{"formula": "Sc2MnZn16", "sg": "R3m, No. 160", "xc": "r²SCAN", "electrons per atom (filled shells, Sc 3d)": 2.3, "band centre from the Fermi level (filled shells, Sc 3d) [eV]": -1.56, "electrons per atom (filled shells, Mn 3d)": 5.7, "band centre from the Fermi level (filled shells, Mn 3d) [eV]": -3.32, "electrons per atom (filled shells, Zn 3d)": 10, "band centre from the Fermi level (filled shells, Zn 3d) [eV]": -7.84}